First-principles data

F/Mo(100) at a coverage of 5.1 atoms/nm², recoil ejection of F from the surface, outermost F atom with 2 F-Mo bonds to the surface, recoil along the outward surface normal, 0.79 nm² cell, 0 K by r²SCAN+rVV10 on r²SCAN geometries (remark: the same calculation in r2SCAN missed its lab check on differences between elements' cohesive energies; r2SCAN probably overstates the slab's magnetism) => frozen-atom removal energy (to take neutral F far away with every atom frozen) 5.77 eV
hydroxylated monoclinic HfO2(-111), 2.3 terminal and 2.3 bridging OH groups per square nanometre, recoil ejection of OH from the surface, OH with 2 O-Hf bonds to the surface given a translational kick straight out along the normal, its O starting 1.22 Å under the highest atom, in a 1.31 nm² cell at 0 K by HSE06 on r²SCAN geometries (remark: not checked against measurements) => frozen-atom removal energy (to take neutral OH far away with every atom frozen) 6.63 eV
H-Ge(100)(2×1) with one Ge-H bond on each dimer atom, recoil ejection of H from the surface, topmost H, bonded to 1 surface Ge atom, initial velocity along the outward normal, 1.28 nm² supercell, T = 0 K by r²SCAN+rVV10 on r²SCAN geometries (remark: the same calculation in r2SCAN missed its lab check on differences between elements' cohesive energies) => frozen-atom removal energy (to take neutral H far away with every atom frozen) 3.17 eV
rearranged form of amorphous Al2O3 with F, recoil ejection of AlF from the surface, kick along the outward normal to the group AlF as a whole with ligands that it shared with its neighbours, which has 4 Al-O, 1 Al-F and 1 F-Al bonds to the surface and whose Al lies 2.99 Å below the highest atom, 1.11 nm² cell at 0 K by HSE06 on r²SCAN geometries (remark: not checked against measurements; a learned potential made the glass) => frozen-atom removal energy (to take neutral AlF far away with every atom frozen) 13.35 eV
Si(111):H (1 H per top Si) after H → I exchange at 7.8 sites/nm², recoil ejection of SiI from the surface, center-of-mass impulse on SiI along the outward normal, with its Si atom 2.45 Å below the highest atom and 3 Si-Si bonds to the substrate, cell area 1.15 nm², T = 0 K by HSE06 on r²SCAN geometries (remark: the same calculation in r2SCAN missed its lab check on differences between elements' cohesive energies) => frozen-atom removal energy (to take neutral SiI far away with every atom frozen) 5.73 eV
bare rutile TiO2(110), recoil ejection of O from the surface, kick 50° from the outward normal at a random open azimuth to the O atom, which has 2 O-Ti bonds to the surface and is outermost, 1.15 nm² cell at 0 K by r²SCAN (remark: not checked against measurements) => frozen-atom removal energy (to take neutral O far away with every atom frozen) 8.17 eV
(-111) surface of monoclinic ZrO2, originally clean, then Cl-substituted (O replaced by 2 Cl, 0.8 per nm²), recoil ejection of Cl from the surface, outward normal impulse on the chlorine atom, bound to the surface via 2 zirconium neighbors and recessed 0.16 Å from the highest atom, 1.33 nm² simulation cell at 0 K by RPBE on r²SCAN geometries (remark: not checked against measurements) => frozen-atom removal energy (to take neutral Cl far away with every atom frozen) 4.97 eV
Ru(0001), with a quarter layer of O in hcp hollows (2×2), recoil ejection of Ru from the surface, kick along the outward normal to Ru, 10 Ru-Ru and 1 Ru-O bonds to the surface, 1.14 Å below the highest atom, 1.01 nm² cell at 0 K by r²SCAN (remark: this method missed its lab check on differences between elements' cohesive energies) => frozen-atom removal energy (to take neutral Ru far away with every atom frozen) 8.58 eV
reconstructed amorphous Si3N4 with NH2 and NH, plus 0.9 HCl per nm², recoil ejection of Cl from the surface, Cl atom 0.42 Å below the topmost atom, with 1 Cl-Si bond to the surface, recoil along the outward surface normal, 1.16 nm² cell, 0 K by RPBE on r²SCAN geometries (remark: not checked against measurements; a learned potential made the glass) => frozen-atom removal energy (to take neutral Cl far away with every atom frozen) 4.66 eV
GaAs(110) with one OH on each top Ga and one H on each top As, recoil ejection of Ga(OH) from the surface, Ga(OH) with 3 Ga-As bonds to the surface given a translational kick straight out along the normal, its Ga starting 1.94 Å under the highest atom, in a 1.35 nm² cell at 0 K by PBEsol on r²SCAN geometries (remark: not checked against measurements) => frozen-atom removal energy (to take neutral Ga(OH) far away with every atom frozen) 4.20 eV
bare (10-10) surface of wurtzite ZnO, recoil ejection of O from the surface, outward normal impulse on the oxygen atom, bound to the surface via 4 zinc neighbors and recessed 0.99 Å from the highest atom, 1.34 nm² simulation cell at 0 K by r²SCAN+rVV10 on r²SCAN geometries (remark: not checked against measurements) => frozen-atom removal energy (to take neutral O far away with every atom frozen) 6.99 eV
Si0.5Ge0.5(100)-(2×1), with one Cl on each dimer atom, recoil ejection of SiCl from the surface, kick along the outward normal to the group SiCl as a whole, which has 2 Si-Si and 1 Si-Ge bonds to the surface and whose Si lies 2.10 Å below the highest atom, 1.22 nm² cell at 0 K by r²SCAN (remark: not checked against measurements) => frozen-atom removal energy (to take neutral SiCl far away with every atom frozen) 6.01 eV
originally bare, Si–O–Si-bridged α-quartz SiO2(0001) to which HF has been added at 7.0 per nm², recoil ejection of H2O from the surface, 1.44 nm² cell at 0 K, H2O (no covalent bonds to the surface, O 0.60 Å under the highest atom) kicked as a whole along the outward normal by RPBE on r²SCAN geometries (remark: not checked against measurements) => frozen-atom removal energy (to take neutral H2O far away with every atom frozen) 0.50 eV
initially bare Al(111), then modified (added Cl: 4.8 per nm²), recoil ejection of AlCl from the surface, kick along the outward normal to the group fragment of 1 Al and 1 Cl as a whole with ligands that it shared with its neighbours, which has 9 Al-Al and 1 Cl-Al bonds to the surface and whose Al lies 5.60 Å below the highest atom, 0.83 nm² cell at 0 K by PBEsol on r²SCAN geometries (remark: the same calculation in r2SCAN missed its lab check on differences between elements' cohesive energies) => frozen-atom removal energy (to take neutral fragment of 1 Al and 1 Cl far away with every atom frozen) 5.12 eV
rearranged form of bare β-Ga2O3(010), then modified (O replaced by 2 Cl: 2.9 per nm²), recoil ejection of Cl from the surface, topmost Cl, bonded to 1 surface Ga atom, initial velocity along the outward normal, 1.37 nm² supercell, T = 0 K by r²SCAN+rVV10 on r²SCAN geometries (remark: not checked against measurements) => frozen-atom removal energy (to take neutral Cl far away with every atom frozen) 4.17 eV